r2SCAN ΔSCF on r2SCAN+rVV10 geometries gives a C atom (bonded to 2 H, O and C; C-O 1.44 Å, C-C 1.51 Å; one of 2 alike) of intact adsorbed Si(OEt)4 on half-monolayer (2×1) phase of O in triply coordinated sites on Mo(110) (coverage 0.89 × 10¹⁴ cm⁻²) (remark: not checked against measurements; at best metastable, as a reacted form is lower) an initial-state part of the C 1s shift (relative to C bonded to 2 H, O and C in gaseous Si(OEt)4, after adding the adsorbate-free surface's work function) of 1.27 eV.